CeRuAsO [P4/nmm] was studied in rev-vdW-DF2, where its magnetization M equals 0.16 Bohr magnetons per atom. Cs₂AgRhCl₆ [Fm3̄m] was studied in r2SCAN, where its electron band mass equals 0.46 m_e. V₂OH₂F₂ [C2/c] (strained +1.2% in shear between [010] and [001]) was studied in r2SCAN+rVV10, where its largest single-site spin moment (m_max) equals 1.558 μB, its energy relative to the unstrained structure equals 0.333 meV atom⁻¹ and its shear stress component equals 0.828 GPa. Ag₂TeBr₆ [R3̄] was studied in rev-vdW-DF2, where its ρ equals 5.209 g/cc, its average nearest-neighbour interatomic distance equals 2.768 angstrom, its a-axis lattice constant equals 7.042 angstrom, its lattice parameter c equals 18.32 angstrom and its average distance from the Ag site to its 3 nearest neighbors equals 2.809 angstrom. Within AM05, SrAg₄ [I4/mmm] (biaxially strained by -1.6% in the (100) plane) is found to have an electronic density of states near the Fermi level (within about 0.2 eV) of 0.340 states/eV per atom, an energy relative to the unstrained structure of 1.112 meV atom⁻¹ and an avg. in-plane stress (+ = tension) of -0.684 GPa. Within HSE03, C₄N₅Se₃ [P1̄] (biaxially strained by -2% in the (001) plane) is found to have a calculated band-gap energy of 0.00 eV. When Ca2SnO4 (Pbam) is measured, the band gap is 5.05 eV. Within LDA, Ca₂SnO₄ [I4/mmm] is found to have a calculated band-gap energy of 2.79 eV. Within CHGNet 0.3.0 (machine-learned potential), NiAg₂CuO₄ [P2/m] ((001)-plane biaxial strain: +1%, cell clamped out of plane) is found to have an energy relative to the unstrained structure of 1.722 meV atom⁻¹ and an avg. in-plane stress (+ = tension) of 2.160 GPa. NaSnCl₃ [Cm] was studied in PBEsol, where its modulus of rigidity (Hill average) equals 6.64 GPa, its Young's modulus (Voigt–Reuss–Hill average) equals 17.39 GPa, its Hill-averaged Poisson ratio equals 0.309, its longitudinal wave speed c_L in a polycrystal equals 2.906 km/s and its v_t (polycrystal) equals 1.528 km/s. Sn₃CoNi₁₂ [P4/mmm] was studied in r2SCAN, where its magnetization M equals 0.32 Bohr magnetons per atom. NbV₂Si [Ama2] (biaxially strained by +1% in the (100) plane) was studied in LDA, where its electronic density of states near the Fermi level (within about 0.2 eV) equals 1.476 states/eV per atom. Within PBEsol, Be₂CuScTe₄ [Aem2] is found to have a V/N of 25.6 Å^3/atom. Within SevenNet-0 (machine-learned potential), Mn₈CoNi₃Al₄ [P4̄3m] is found to have a V/N of 12.0 Å^3/atom. C₈H₅ClP₄ [P1̄] was studied in LDA, where its electron band mass equals 1.79 m_e. CaIrPb2 [Cmcm] was studied in PBEsol, where its V/N equals 23.8 Å^3/atom. Sc₄ZrLi₅ [P4/mmm] was studied in HSE12s, where its electronic density of states near the Fermi level (within about 0.2 eV) equals 0.923 states/eV per atom. YbTaO₄ [I4₁/amd] was studied in mBJ (remark: 4f levels left out), where its calculated band-gap energy equals 6.09 eV. Y4Sc3 [I4/mmm] was studied in PET-OMat-S (machine-learned potential), where its elastic stiffness c44 equals 26.74 GPa, its Hill-averaged Poisson ratio equals 0.316, its longitudinal wave speed c_L in a polycrystal equals 3.945 km/s, its v_t (polycrystal) equals 2.047 km/s and its θ_D from elastic constants equals 222.1 K. Within r2SCAN+rVV10, Cs₂FeF₅ [P4/mmm] is found to have a largest single-site spin moment (m_max) of 4.117 μB. Within mBEEF, Cr₂OTeBr₂ [Pmmn] (pressure: 1 GPa) is found to have a calculated band-gap energy of 0.00 eV. Ti4O5 [I4/m] was studied in HSE06, where its V/N equals 9.9 Å^3/atom. ordered Hf₀.₅Zr₀.₅S₀.₂₅Se₁.₇₅ [P3m1] ((0001)-plane biaxial strain: +3%, cell clamped out of plane) was studied in PBEsol0, where its calculated band-gap energy equals 1.86 eV. Within r2SCAN, AgSbSn [R3̄m] (remark: doubtful: it includes the strain energy of another functional's geometry) is found to have a formation energy of 0.16 eV atom⁻¹. C₂H₇N₃O₂ [P1̄] (biaxially strained by -1.2% in the (010) plane) was studied in HSE06+D3, where its calculated min. direct gap equals 5.190 eV, its energy relative to the unstrained structure equals 0.436 meV atom⁻¹ and its avg. in-plane stress (+ = tension) equals -0.399 GPa.